Relaxed structures from a DFT study of these cases:
- (cyclopentadienyl)trimethoxohafnium adsorbed on a full inhibitor layer of butanethiol (bound by BuSH → C4H9S* + ½ H2; 6.1 per nm²) on bare Cu(111)
- the reaction [C4H9S]* + HfCp(OMe)3 → OMe* + [C4H9S]Hf(C5H5)(OMe)2 (HfCp(OMe)3 = (cyclopentadienyl)trimethoxohafnium) at a full inhibitor layer of butanethiol (bound by BuSH → C4H9S* + ½ H2; 6.1 per nm²) on bare Cu(111)
- the reaction HfCp(OMe)3 → Hf(C5H5)(OMe)2* + OMe* (HfCp(OMe)3 = (cyclopentadienyl)trimethoxohafnium) at a full inhibitor layer of butanethiol (bound by BuSH → C4H9S* + ½ H2; 6.1 per nm²) on bare Cu(111)
- the reaction HfCp(OMe)3 → Hf(OMe)3* + C5H5* (HfCp(OMe)3 = (cyclopentadienyl)trimethoxohafnium) at a full inhibitor layer of butanethiol (bound by BuSH → C4H9S* + ½ H2; 6.1 per nm²) on bare Cu(111)
- (cyclopentadienyl)trimethoxohafnium adsorbed on a full inhibitor layer of butanethiol (bound by BuSH → C4H9S* + ½ H2; 6.1 per nm²), less one molecule per cell, on bare Cu(111)
- the reaction HfCp(OMe)3 → Hf(C5H5)(OMe)2* + OMe* (HfCp(OMe)3 = (cyclopentadienyl)trimethoxohafnium) at a full inhibitor layer of butanethiol (bound by BuSH → C4H9S* + ½ H2; 6.1 per nm²), less one molecule per cell, on bare Cu(111)
- the reaction [C4H9S]* + HfCp(OMe)3 → OMe* + [C4H9S]Hf(C5H5)(OMe)2 (HfCp(OMe)3 = (cyclopentadienyl)trimethoxohafnium) at a full inhibitor layer of butanethiol (bound by BuSH → C4H9S* + ½ H2; 6.1 per nm²), less one molecule per cell, on bare Cu(111)

They can include metastable forms and reference structures, such as a clean host or a free molecule. Learned potentials proposed many of the starting structures, and made any amorphous part.

A slab (C44Cu108H95HfO3S9), relaxed in r2SCAN+rVV10 with the first 54 atoms held:
260
Lattice="13.0813 0 0 -6.5407 11.3288 0 0 0 32.5" pbc="T T F"
Cu 2.907 0 6
Cu 7.267 0 6
Cu 11.628 0 6
Cu 0.727 1.259 6
Cu 5.087 1.259 6
Cu 9.448 1.259 6
Cu -1.454 2.518 6
Cu 2.907 2.518 6
Cu 7.267 2.518 6
Cu 0.727 3.776 6
Cu 5.087 3.776 6
Cu 9.448 3.776 6
Cu -1.454 5.035 6
Cu 2.907 5.035 6
Cu 7.267 5.035 6
Cu -3.634 6.294 6
Cu 0.727 6.294 6
Cu 5.087 6.294 6
Cu -1.454 7.553 6
Cu 2.907 7.553 6
Cu 7.267 7.553 6
Cu -3.634 8.811 6
Cu 0.727 8.811 6
Cu 5.087 8.811 6
Cu -5.814 10.07 6
Cu -1.453 10.07 6
Cu 2.907 10.07 6
Cu 1.454 0 8.056
Cu 5.814 0 8.056
Cu 10.174 0 8.056
Cu -0.727 1.259 8.056
Cu 3.634 1.259 8.056
Cu 7.994 1.259 8.056
Cu 1.454 2.518 8.056
Cu 5.814 2.518 8.056
Cu 10.174 2.518 8.056
Cu -0.727 3.776 8.056
Cu 3.634 3.776 8.056
Cu 7.994 3.776 8.056
Cu -2.907 5.035 8.056
Cu 1.454 5.035 8.056
Cu 5.814 5.035 8.056
Cu -0.727 6.294 8.056
Cu 3.634 6.294 8.056
Cu 7.994 6.294 8.056
Cu -2.907 7.553 8.056
Cu 1.454 7.553 8.056
Cu 5.814 7.553 8.056
Cu -5.087 8.811 8.056
Cu -0.727 8.811 8.056
Cu 3.634 8.811 8.056
Cu -2.907 10.07 8.056
Cu 1.454 10.07 8.056
Cu 5.814 10.07 8.056
Cu 2.166 1.249 10.132
Cu 6.525 1.248 10.134
Cu 10.886 1.249 10.135
Cu -0.005 2.516 10.094
Cu 4.357 2.515 10.094
Cu 8.716 2.515 10.093
Cu 2.179 3.756 10.095
Cu 6.538 3.756 10.095
Cu 10.899 3.756 10.094
Cu -0.013 5.025 10.132
Cu 4.345 5.024 10.133
Cu 8.706 5.024 10.134
Cu -2.184 6.292 10.092
Cu 2.176 6.292 10.092
Cu 6.536 6.29 10.091
Cu -0.002 7.533 10.095
Cu 4.359 7.534 10.093
Cu 8.719 7.532 10.093
Cu -2.195 8.801 10.135
Cu 2.166 8.801 10.133
Cu 6.525 8.801 10.131
Cu -4.365 10.068 10.091
Cu -0.004 10.067 10.093
Cu 4.356 10.069 10.094
Cu -2.182 11.309 10.095
Cu 2.178 11.309 10.096
Cu 6.538 11.311 10.094
Cu 0.735 1.255 12.147
Cu 5.09 1.252 12.15
Cu 9.452 1.253 12.149
Cu -1.445 2.557 12.148
Cu 2.916 2.558 12.147
Cu 7.275 2.556 12.147
Cu 0.735 3.724 12.147
Cu 5.096 3.723 12.147
Cu 9.455 3.722 12.145
Cu -1.445 5.028 12.142
Cu 2.913 5.029 12.147
Cu 7.272 5.027 12.147
Cu -3.625 6.331 12.147
Cu 0.736 6.333 12.146
Cu 5.096 6.334 12.141
Cu -1.447 7.498 12.146
Cu 2.916 7.496 12.143
Cu 7.275 7.494 12.139
Cu -3.631 8.804 12.146
Cu 0.735 8.804 12.147
Cu 5.092 8.806 12.148
Cu -5.807 10.114 12.139
Cu -1.446 10.109 12.148
Cu -3.625 11.273 12.142
Cu 0.733 11.273 12.143
Cu 5.094 11.277 12.147
Cu 2.916 10.11 12.15
S 3.558 1.248 13.919
S 7.929 1.247 13.917
S 12.308 1.247 13.92
S 1.401 5.027 13.921
S 5.75 5.026 13.917
S 10.125 5.022 13.915
S -0.779 8.8 13.915
S 3.567 8.799 13.917
S 7.908 8.801 13.903
H 5.375 0.384 15.245
H 9.751 0.395 15.245
H 7.52 4.072 15.24
H 7.594 5.84 15.236
H -1.135 5.884 15.232
H -3.364 7.912 15.221
H 1 0.339 15.274
H 1.011 2.11 15.283
H 5.343 2.154 15.254
H 9.696 2.165 15.267
H -1.172 4.114 15.251
H 3.187 4.118 15.254
C -1.786 5.013 15.348
C 6.925 4.983 15.347
H 3.209 5.889 15.258
H 0.99 7.903 15.278
H 5.352 7.928 15.276
C -4.012 8.784 15.342
H -3.394 9.682 15.263
H 1 9.673 15.28
H 5.353 9.698 15.256
C 0.371 1.228 15.376
C 4.726 1.257 15.355
C 9.09 1.259 15.359
C 2.565 5.011 15.361
C 0.36 8.791 15.374
C 4.718 8.814 15.366
C -2.564 5.046 16.649
C 6.15 5.018 16.65
H 7.636 7.844 16.634
C -4.809 8.738 16.632
H 3.313 0.34 16.686
H 7.691 0.309 16.679
H 11.996 0.351 16.686
C -0.429 1.229 16.664
C 3.946 1.235 16.656
C 8.302 1.219 16.655
H -1.095 2.1 16.676
H 3.259 2.089 16.683
H 7.594 2.056 16.675
H 1.108 4.153 16.684
H 5.435 4.187 16.67
H 9.833 4.191 16.689
C 1.783 5.017 16.661
H -3.2 5.94 16.667
H 1.138 5.903 16.691
H 5.547 5.933 16.69
H -1.114 7.925 16.67
H 3.263 7.957 16.693
C -0.446 8.794 16.659
C 3.927 8.83 16.66
H -5.494 9.594 16.668
H -1.1 9.675 16.678
H 3.27 9.708 16.675
H 5.551 0.424 17.841
H 7.643 4.021 17.838
H 7.779 5.763 17.847
H -0.96 5.879 17.819
H -3.216 7.905 17.815
H 1.108 0.367 17.908
H 9.904 0.437 17.863
C 0.451 1.246 17.911
C 4.85 1.266 17.884
C 9.194 1.271 17.891
H 1.118 2.115 17.868
H 5.47 2.169 17.857
H 9.805 2.181 17.859
H -1.038 4.135 17.865
H 3.33 4.112 17.852
C 7.052 4.944 17.878
C -1.659 5.037 17.877
C 2.684 4.996 17.893
H 3.359 5.86 17.867
H 1.083 7.899 17.884
H 5.474 7.957 17.877
C -3.925 8.738 17.873
C 0.432 8.781 17.907
C 4.821 8.837 17.897
H -3.312 9.647 17.883
H 1.106 9.645 17.888
H 5.493 9.702 17.854
H 3.467 0.302 19.248
C 4.066 1.215 19.189
C 8.404 1.23 19.193
C -0.36 1.281 19.2
H -1.034 2.143 19.216
H 5.525 4.197 19.232
C 1.897 4.996 19.197
C 6.266 5.001 19.181
C -2.441 5.113 19.181
H -3.035 6.031 19.221
H 7.756 7.725 19.191
C -4.73 8.643 19.161
C -0.379 8.789 19.198
C 4.032 8.864 19.198
H 7.807 0.316 19.262
H 12.106 0.383 19.307
H 3.378 2.062 19.27
H 7.713 2.075 19.263
H 1.228 4.132 19.254
H 9.947 4.271 19.279
H 1.278 5.894 19.286
H 5.729 5.948 19.278
H -1.03 7.912 19.258
H 3.356 8.005 19.26
H -5.427 9.479 19.262
H -1.017 9.675 19.255
H 3.415 9.765 19.266
H -4.083 8.65 20.041
H 4.729 1.237 20.057
H 0.284 1.348 20.079
H 9.065 1.263 20.062
H 6.919 4.904 20.052
H 2.561 4.962 20.064
H -1.782 5.106 20.052
H 0.27 8.785 20.076
H 4.691 8.838 20.069
H -4.735 11.116 20.926
H 8.645 6.053 21.079
H 4.122 6.7 21.159
H 5.124 5.47 21.948
H -3.398 10.424 21.859
C -4.445 10.752 21.916
C 4.732 6.491 22.044
H -2.786 7.939 22.029
C 8.803 6.29 22.119
O 5.765 7.423 22.149
O -5.281 9.717 22.318
H 2.04 0.263 22.619
C -3.41 7.285 22.621
H 4.08 6.528 22.924
Hf 7.316 8.041 23.133
H 7.425 4.883 23.165
C 8.157 5.675 23.221
C -3.525 7.297 24.032
C 8.626 6.296 24.4
H -3.003 7.96 24.706
O 6.61 8.52 24.858
H 8.31 6.066 25.406
C 6.561 8.628 26.243
H 5.551 8.413 26.608
H 6.83 9.64 26.563
H 7.253 7.924 26.725

A slab (C44Cu108H95HfO3S9), relaxed in r2SCAN+rVV10 with the first 54 atoms held:
260
Lattice="13.0813 0 0 -6.5407 11.3288 0 0 0 32.5" pbc="T T F"
Cu 2.907 0 6
Cu 7.267 0 6
Cu 11.628 0 6
Cu 0.727 1.259 6
Cu 5.087 1.259 6
Cu 9.448 1.259 6
Cu -1.454 2.518 6
Cu 2.907 2.518 6
Cu 7.267 2.518 6
Cu 0.727 3.776 6
Cu 5.087 3.776 6
Cu 9.448 3.776 6
Cu -1.454 5.035 6
Cu 2.907 5.035 6
Cu 7.267 5.035 6
Cu -3.634 6.294 6
Cu 0.727 6.294 6
Cu 5.087 6.294 6
Cu -1.454 7.553 6
Cu 2.907 7.553 6
Cu 7.267 7.553 6
Cu -3.634 8.811 6
Cu 0.727 8.811 6
Cu 5.087 8.811 6
Cu -5.814 10.07 6
Cu -1.453 10.07 6
Cu 2.907 10.07 6
Cu 1.454 0 8.056
Cu 5.814 0 8.056
Cu 10.174 0 8.056
Cu -0.727 1.259 8.056
Cu 3.634 1.259 8.056
Cu 7.994 1.259 8.056
Cu 1.454 2.518 8.056
Cu 5.814 2.518 8.056
Cu 10.174 2.518 8.056
Cu -0.727 3.776 8.056
Cu 3.634 3.776 8.056
Cu 7.994 3.776 8.056
Cu -2.907 5.035 8.056
Cu 1.454 5.035 8.056
Cu 5.814 5.035 8.056
Cu -0.727 6.294 8.056
Cu 3.634 6.294 8.056
Cu 7.994 6.294 8.056
Cu -2.907 7.553 8.056
Cu 1.454 7.553 8.056
Cu 5.814 7.553 8.056
Cu -5.087 8.811 8.056
Cu -0.727 8.811 8.056
Cu 3.634 8.811 8.056
Cu -2.907 10.07 8.056
Cu 1.454 10.07 8.056
Cu 5.814 10.07 8.056
Cu 2.167 1.25 10.132
Cu 6.527 1.249 10.132
Cu 10.887 1.25 10.132
Cu -0.002 2.517 10.092
Cu 4.359 2.517 10.092
Cu 8.718 2.516 10.092
Cu 2.18 3.757 10.093
Cu 6.54 3.757 10.092
Cu 10.901 3.757 10.091
Cu -0.012 5.026 10.131
Cu 4.348 5.025 10.13
Cu 8.708 5.026 10.13
Cu -2.182 6.293 10.089
Cu 2.179 6.293 10.091
Cu 6.539 6.292 10.089
Cu 0 7.534 10.093
Cu 4.36 7.534 10.092
Cu 8.72 7.534 10.091
Cu -2.193 8.802 10.131
Cu 2.167 8.802 10.132
Cu 6.527 8.802 10.13
Cu -4.363 10.07 10.089
Cu -0.002 10.068 10.091
Cu 4.358 10.069 10.091
Cu -2.181 11.31 10.093
Cu 2.179 11.31 10.093
Cu 6.539 11.312 10.092
Cu 0.733 1.254 12.145
Cu 5.091 1.253 12.147
Cu 9.452 1.252 12.145
Cu -1.444 2.558 12.143
Cu 2.917 2.559 12.144
Cu 7.276 2.557 12.144
Cu 0.737 3.724 12.143
Cu 5.097 3.723 12.143
Cu 9.458 3.722 12.14
Cu -1.446 5.029 12.139
Cu 2.916 5.029 12.142
Cu 7.276 5.028 12.14
Cu -3.622 6.334 12.14
Cu 0.737 6.332 12.144
Cu 5.098 6.333 12.141
Cu -1.444 7.498 12.141
Cu 2.917 7.498 12.142
Cu 7.277 7.496 12.137
Cu -3.628 8.805 12.14
Cu 0.733 8.804 12.145
Cu 5.092 8.804 12.145
Cu -5.806 10.113 12.139
Cu -1.445 10.11 12.143
Cu 2.916 10.11 12.144
Cu -3.625 11.274 12.14
Cu 0.734 11.273 12.14
Cu 5.094 11.275 12.14
S 12.291 1.247 13.912
S 3.559 1.25 13.915
S 7.924 1.251 13.913
S 1.407 5.029 13.915
S 5.762 5.026 13.912
S 10.114 5.025 13.909
S -0.791 8.803 13.913
S 3.564 8.806 13.914
S 7.92 8.805 13.901
H -1.178 4.115 15.238
H 7.539 4.099 15.245
H -1.134 5.885 15.213
H 3.212 5.913 15.242
H 7.586 5.869 15.242
H -3.349 7.941 15.233
H 5.362 9.701 15.242
H 0.995 0.362 15.267
H 5.36 0.381 15.258
H 9.741 0.413 15.255
H 0.988 2.133 15.271
H 5.34 2.152 15.26
H 9.684 2.183 15.263
H 3.201 4.141 15.252
C -1.787 5.018 15.336
C 6.93 5.001 15.35
H 0.997 7.92 15.262
H 5.352 7.93 15.268
C -4.003 8.811 15.344
H -3.39 9.712 15.255
H 0.991 9.691 15.266
C 0.358 1.245 15.367
C 4.717 1.259 15.361
C 9.08 1.276 15.36
C 2.575 5.031 15.354
C 0.36 8.802 15.364
C 4.724 8.821 15.359
C -2.556 5.058 16.642
H 7.648 7.882 16.647
C -4.795 8.774 16.637
H 7.674 0.337 16.682
H 3.282 0.363 16.684
H 11.995 0.354 16.682
C -0.442 1.24 16.656
C 3.929 1.249 16.658
C 8.289 1.244 16.655
H -1.118 2.104 16.666
H 3.255 2.113 16.682
H 7.585 2.084 16.672
H 1.123 4.178 16.685
H 5.452 4.179 16.671
H 9.834 4.208 16.687
C 1.796 5.044 16.655
C 6.152 5.023 16.651
H 1.149 5.928 16.682
H 5.532 5.927 16.69
H -3.184 5.957 16.665
H -1.092 7.918 16.673
H 3.266 7.979 16.691
C -0.435 8.796 16.656
C 3.939 8.844 16.657
H -5.478 9.632 16.672
H -1.099 9.668 16.681
H 3.293 9.73 16.677
H -1.032 4.131 17.849
H 3.351 4.15 17.844
H 7.665 4.056 17.837
H -0.934 5.874 17.799
H -3.199 7.941 17.815
H 5.521 9.695 17.846
H 1.11 0.403 17.898
H 5.51 0.406 17.853
H 9.89 0.46 17.862
C 0.44 1.272 17.901
C 4.828 1.263 17.891
C 9.182 1.296 17.891
H 1.094 2.151 17.856
H 5.468 2.153 17.861
H 9.795 2.205 17.857
C -1.642 5.041 17.864
C 2.7 5.031 17.884
C 7.054 4.965 17.88
H 7.764 5.801 17.852
H 3.371 5.898 17.852
H 1.118 7.921 17.865
H 5.482 7.949 17.863
C -3.904 8.779 17.873
C 0.455 8.793 17.896
C 4.84 8.838 17.889
H -3.286 9.684 17.873
H 1.116 9.667 17.87
C 4.041 1.238 19.195
C -0.369 1.297 19.192
C 8.394 1.257 19.194
H -1.055 2.149 19.209
H 5.543 4.181 19.23
C 1.919 5.032 19.192
C 6.268 5 19.185
C -2.416 5.129 19.172
H -2.998 6.055 19.21
H 7.776 7.785 19.204
C -4.698 8.695 19.169
C -0.342 8.788 19.195
C 4.057 8.869 19.195
H 3.421 0.339 19.262
H 7.797 0.343 19.265
H 12.111 0.39 19.301
H 3.372 2.101 19.27
H 7.704 2.103 19.263
H 1.257 4.163 19.257
H 9.962 4.296 19.275
H 1.294 5.926 19.279
H 5.712 5.936 19.289
H -0.981 7.902 19.26
H 3.372 8.017 19.257
H -5.384 9.541 19.274
H -0.991 9.666 19.261
H 3.451 9.777 19.269
H -1.753 5.116 20.04
H -4.044 8.694 20.043
H 4.705 1.252 20.063
H 9.056 1.292 20.062
H 0.277 1.376 20.069
H 6.925 4.908 20.053
H 2.589 5.008 20.056
H 0.318 8.791 20.066
H 4.721 8.832 20.062
H 8.643 6.158 20.986
H -4.871 11.143 21.084
H 3.987 6.805 21.275
H 5.022 5.475 21.826
H -3.476 10.396 21.883
C 8.774 6.285 22.049
C -4.521 10.706 22.026
C 4.641 6.471 22.087
H -2.796 7.917 22.17
O 5.683 7.38 22.268
O -5.325 9.632 22.39
C -3.44 7.212 22.675
H 1.997 0.158 22.795
H 7.359 4.792 22.908
H 4.036 6.38 22.997
C 8.098 5.565 23.065
Hf 7.287 7.944 23.191
C -3.593 7.079 24.074
C 8.537 6.056 24.314
H -3.085 7.662 24.829
O 6.685 8.397 24.965
H 8.19 5.728 25.283
C 6.716 8.392 26.354
H 7.478 7.699 26.736
H 6.944 9.392 26.739
H 5.745 8.085 26.758

A slab (C40Cu108H86HfO3S8), relaxed in r2SCAN+rVV10 with the first 54 atoms held:
246
Lattice="13.0813 0 0 -6.5407 11.3288 0 0 0 32.5" pbc="T T F"
Cu 2.907 0 6
Cu 7.267 0 6
Cu 11.628 0 6
Cu 0.727 1.259 6
Cu 5.087 1.259 6
Cu 9.448 1.259 6
Cu -1.454 2.518 6
Cu 2.907 2.518 6
Cu 7.267 2.518 6
Cu 0.727 3.776 6
Cu 5.087 3.776 6
Cu 9.448 3.776 6
Cu -1.454 5.035 6
Cu 2.907 5.035 6
Cu 7.267 5.035 6
Cu -3.634 6.294 6
Cu 0.727 6.294 6
Cu 5.087 6.294 6
Cu -1.454 7.553 6
Cu 2.907 7.553 6
Cu 7.267 7.553 6
Cu -3.634 8.811 6
Cu 0.727 8.811 6
Cu 5.087 8.811 6
Cu -5.814 10.07 6
Cu -1.453 10.07 6
Cu 2.907 10.07 6
Cu 1.454 0 8.056
Cu 5.814 0 8.056
Cu 10.174 0 8.056
Cu -0.727 1.259 8.056
Cu 3.634 1.259 8.056
Cu 7.994 1.259 8.056
Cu 1.454 2.518 8.056
Cu 5.814 2.518 8.056
Cu 10.174 2.518 8.056
Cu -0.727 3.776 8.056
Cu 3.634 3.776 8.056
Cu 7.994 3.776 8.056
Cu -2.907 5.035 8.056
Cu 1.454 5.035 8.056
Cu 5.814 5.035 8.056
Cu -0.727 6.294 8.056
Cu 3.634 6.294 8.056
Cu 7.994 6.294 8.056
Cu -2.907 7.553 8.056
Cu 1.454 7.553 8.056
Cu 5.814 7.553 8.056
Cu -5.087 8.811 8.056
Cu -0.727 8.811 8.056
Cu 3.634 8.811 8.056
Cu -2.907 10.07 8.056
Cu 1.454 10.07 8.056
Cu 5.814 10.07 8.056
Cu 2.169 1.248 10.14
Cu 6.529 1.244 10.136
Cu 10.888 1.245 10.137
Cu -0.008 2.504 10.075
Cu 4.357 2.524 10.115
Cu 8.717 2.52 10.101
Cu 2.186 3.749 10.092
Cu 6.521 3.745 10.105
Cu 10.894 3.747 10.093
Cu -0.033 5.024 10.083
Cu 4.355 5.025 10.103
Cu 8.723 5.024 10.103
Cu -2.189 6.301 10.092
Cu 2.185 6.3 10.091
Cu 6.518 6.303 10.105
Cu -0.007 7.543 10.077
Cu 4.358 7.524 10.117
Cu 8.719 7.526 10.101
Cu -2.193 8.804 10.136
Cu 2.17 8.802 10.14
Cu 6.53 8.805 10.134
Cu -4.36 10.064 10.093
Cu 0.004 10.064 10.102
Cu 4.364 10.066 10.096
Cu -2.177 11.314 10.095
Cu 2.182 11.314 10.095
Cu 6.545 11.312 10.104
Cu 5.086 1.28 12.147
Cu 9.455 1.266 12.147
Cu -1.432 2.568 12.145
Cu 0.728 3.801 12.088
Cu -1.44 5.027 12.115
Cu 2.861 5.028 12.1
Cu 7.287 5.024 12.059
Cu 0.728 6.251 12.088
Cu -1.434 7.482 12.146
Cu -3.629 8.786 12.146
Cu 5.092 8.772 12.143
Cu -5.806 10.114 12.145
Cu -1.443 10.115 12.147
Cu 2.91 10.117 12.133
Cu -3.628 11.262 12.133
Cu 0.732 11.265 12.145
Cu 0.726 1.286 12.158
Cu 2.876 2.601 12.184
Cu 7.266 2.582 12.159
Cu 5.087 3.783 12.209
Cu 9.468 3.75 12.173
Cu -3.613 6.3 12.175
Cu 5.085 6.267 12.212
Cu 2.873 7.454 12.185
Cu 7.267 7.466 12.156
Cu 0.722 8.768 12.158
Cu 5.097 11.261 12.153
S 3.538 1.231 13.881
S 7.932 1.265 13.897
S 12.267 1.253 13.915
S -0.83 8.787 13.919
S 3.562 8.813 13.878
S 7.925 8.775 13.898
S 10.164 5.027 13.999
S 4.993 5.022 14.131
H 7.217 4.187 14.593
H 7.16 5.954 14.654
H -0.796 4.145 14.789
H -0.817 5.922 14.825
C 6.639 5.041 14.962
C -1.387 5.022 15.07
H 1.019 0.431 15.248
H 5.405 0.483 15.202
H 5.423 9.521 15.227
H 1.028 9.552 15.246
H 9.768 0.55 15.277
C 4.658 1.267 15.348
H 0.913 2.195 15.308
H 5.16 2.239 15.315
H 9.562 2.309 15.314
H -3.535 7.691 15.297
H 0.914 7.787 15.255
H 5.185 7.761 15.283
C 4.679 8.729 15.346
H -3.302 9.447 15.276
C 0.331 1.272 15.372
C 9.035 1.353 15.381
C -4.047 8.655 15.376
C 0.337 8.712 15.354
H 2.117 4.469 16.419
C -1.791 4.984 16.529
C 6.552 4.985 16.477
H 3.347 0.109 16.595
H 7.681 0.27 16.641
H 12.021 0.252 16.638
C 3.863 1.077 16.625
H 8.525 4.193 16.619
C 3.878 8.874 16.624
H 3.345 9.833 16.616
C -0.47 1.177 16.655
C 8.219 1.226 16.653
H 3.081 1.84 16.688
H 7.45 2.007 16.677
H 11.885 1.997 16.697
H 10.651 4.111 16.702
H 8.458 5.927 16.667
H -1.152 7.94 16.701
H 7.442 8.017 16.671
H 3.107 8.098 16.662
C -4.855 8.783 16.652
C -0.441 8.774 16.654
H -5.374 9.749 16.657
H -1.046 9.689 16.666
H 6.04 4.068 16.793
H 3.237 5.776 16.839
H -2.408 5.86 16.758
H 5.952 5.823 16.855
H 3.759 4.089 16.961
C 7.963 5.028 17.047
C 2.912 4.765 17.114
H -0.003 4.046 17.28
H 0.041 5.792 17.349
C -0.616 4.927 17.495
H 1.161 0.411 17.832
H 5.533 0.387 17.798
H 9.893 0.579 17.841
H 1.205 9.556 17.792
H 5.535 9.556 17.816
C 4.747 1.147 17.865
C 0.402 1.199 17.906
C 9.082 1.312 17.908
H 5.271 2.111 17.871
H 9.569 2.294 17.946
H -3.508 7.678 17.92
H 1.042 7.816 17.896
H 5.289 7.83 17.859
C -3.99 8.663 17.905
C 0.468 8.75 17.879
C 4.755 8.788 17.867
H -3.175 9.393 17.853
H 0.955 2.144 17.96
O 2.458 4.72 18.437
C 8.052 4.99 18.561
C -1.104 4.878 18.936
H 9.089 5.062 18.895
H 7.642 4.061 18.963
H 7.499 5.814 19.018
H -1.782 4.033 19.083
H 3.449 0.01 19.18
H 7.83 0.088 19.192
H 12.115 0.07 19.156
C -0.414 1.013 19.177
C 3.966 0.974 19.16
C 8.289 1.08 19.188
H -1.657 5.787 19.19
C -4.786 8.867 19.187
C -0.299 8.894 19.185
C 3.967 8.937 19.161
H -0.896 9.81 19.194
H -5.251 9.857 19.21
H 3.435 9.892 19.186
H 3.208 1.754 19.274
H 7.483 1.811 19.293
H 11.941 1.82 19.295
H -0.978 8.051 19.335
H 3.22 8.144 19.268
H 7.495 8.128 19.276
H 5.396 3.679 19.424
H 5.153 6.351 19.428
H -0.288 4.78 19.65
H 4.626 1.011 20.03
H 0.382 8.925 20.037
H 4.625 8.903 20.033
H 0.224 1.013 20.061
H 8.927 1.159 20.071
H -4.151 8.776 20.071
C 5.059 4.282 20.253
C 4.929 5.695 20.255
Hf 2.619 4.785 20.354
O 1.481 6.257 20.903
O 1.722 3.196 21.015
H 2.135 1.247 21.533
C 4.634 3.806 21.511
C 4.425 6.086 21.516
H 4.585 2.771 21.813
H 4.185 7.095 21.818
H 0.023 7.318 21.873
C 1.702 2.164 21.952
C 1.083 7.061 21.971
H 1.658 7.996 21.997
H 0.673 1.945 22.254
C 4.232 4.919 22.29
H 2.27 2.425 22.855
H 1.221 6.555 22.935
H 3.836 4.882 23.295
